Computed values

1. (100)-oriented Ni4Pd3Pt surface (I4/mmm), thickness t = 9.4 Å: AM05 total magnetic moment per atom 0.6 μ_B/atom
2. BFe6GeSi (P-6): WC total magnetic moment per atom 1.4 μ_B/atom